First-principles data

orthorhombic Ga3Sr2Ge [Pmm2] | DFT (PBEsol) | incompressibility 50 GPa
cubic Al4TaSc [F-43m] | vdW-DF-cx | incompressibility 122 GPa
orthorhombic Zn2BaSiGe [Imm2] | PET-MAD-S 1.6 (machine-learned potential) | incompressibility 55 GPa
triclinic Pt3Co3Mo2CrTa3 [P-1] | DFT (PBEsol) | incompressibility 264 GPa
tetragonal InYOSe2 [P4/nmm] | SevenNet-l3i5 (machine-learned potential) | incompressibility 67 GPa
triclinic Al2BaSiSe6 [P1] | DFT (PBEsol) | incompressibility 31 GPa
tetragonal RuTi2Hf [P4/mmm] | PET-OMat-S (machine-learned potential) | incompressibility 132 GPa
tetragonal In2Al2AsBi3 [P-4m2] | r2SCAN meta-GGA | incompressibility 45 GPa
monoclinic AuCuBa4O4Cl2 [C2/m] | SevenNet-0 (machine-learned potential) | incompressibility 47 GPa
tetragonal InAuSc2 [P4/mmm] | DFT-LDA | incompressibility 102 GPa
orthorhombic Zn4AuAg3Zr4 [Imm2] | SevenNet-0 (machine-learned potential) | incompressibility 108 GPa
rhombohedral RbWF6 (rubidium hexafluorotungstate(V)) [R-3] | PET-OMat-S (machine-learned potential) | incompressibility 15 GPa